Calculated properties

SevenNet-0 (machine-learned potential) gives Sc2AlGaSiO8 (Cm) a transverse speed of sound in a polycrystal of 3.823 km/s and an elastic Debye temperature of 578.8 K. PET-OMat-S (machine-learned potential) predicts that the (100) ordered GaAs0.4Sb0.6 surface (Imm2, orthorhombic) (6.3 Å thin film) has a surface energy of 0.5 J/m². PET-OMat-S+D3(BJ) (machine-learned potential) predicts that ordered SnS0.8Se1.2 (P-3m1, trigonal) has a shear modulus (Hill average) of 17.02 GPa, a Young's modulus (Hill average) of 43.08 GPa, an elastic constant C11 of 106.2 GPa, an elastic constant C12 of 33.69 GPa, an elastic constant C13 of 16.72 GPa and an elastic constant C33 of 20.62 GPa. optB88-vdW predicts that the (010) ordered Al0.5Ga0.5As surface (Cm, monoclinic) (6.0 Å thin film) has an ionization potential of 5.4 eV. Measurements on bulk C (diamond, Fd-3m) find a smallest direct gap of 7.4 eV (298 K). HSE06@PBE gives the (110) face of cubic diamond (carbon) (slab thickness 5.0 Å, H-passivated) a calculated smallest direct gap of 3.187 eV. Measurements on InN (P63mc) find a = 3.533, c = 5.692 Å. DFT (PBEsol) predicts that wurtzite InN (P63mc) has a lattice constant a of 3.539 Å and a lattice constant c of 5.716 Å. HSE06@PBE gives the (001) ordered Ge0.5Si0.5O2 surface (P2_1, monoclinic) (14.1 Å thin film) an ionization potential of 9.5 eV. RPBE predicts that a neutral v(S) center (next to 4 Zn) in ordered Cd0.25Hg0.25Zn0.5S (P3m1, trigonal) (32-atom simulation cell) has a calculated widest gap near the Fermi level of 1.166 eV and a calculated gap between filled and empty levels of 1.166 eV.